First-principles data

- ZrRhIn₅ (P4/mmm, #123): r²SCAN median phonon energy weighted by contribution to the resistivity at 77 K 11 meV
- Y₂NiZn (P2₁/m, #11): r²SCAN electron-phonon coupling parameter λep 0.55, percentage of the electron-phonon coupling constant λ from the three lowest branches 34 %, critical temperature for superconductivity 1.3 K, superconducting Tc from anisotropic theory 1.4 K, Tc^McMillan 1.5 K, Allen–Dynes Tc 1.5 K
- Cu₂CdGeTeSe₃ (Cm, #8), absolute temperature 300 K: r2SCAN+rVV10 frequency below which phonons contribute 50% of κL in 100 nm grains 38 cm-1, frequency below which phonons contribute 90% of κL in 100 nm grains 96 cm-1
- germanium monosulfide (GeS) (P4/nmm, #129): r2SCAN+rVV10 formation energy -0.19 eV atom⁻¹ [experiment: GeS (orthorhombic, Pnma): formation enthalpy = -69 kJ/mol]
- β-SbO2 (C2/c): r²SCAN averaged LO-phonon energy ELO 61 meV
- YBiV₂O₈ (I-4m2, #119), absolute temperature 300 K: r²SCAN frequency below which phonons contribute 50% of κL 54 cm-1, frequency below which phonons contribute 90% of κL 244 cm-1
- SrGa₄S₇ (Pmn2₁, #31), absolute temperature 300 K: r²SCAN phonon thermal conductivity in the a direction inside one 100 nm grain 0.61 W m-1 K-1, b-axis lattice thermal conductivity of a single 100 nm grain 0.96 W m-1 K-1, intragranular κ_lat along the c axis (grain size 100 nm) 0.89 W m-1 K-1
- MgNi4O8 (R-3m): r2SCAN+U cV(298 K) 0.569 kJ/(kg K)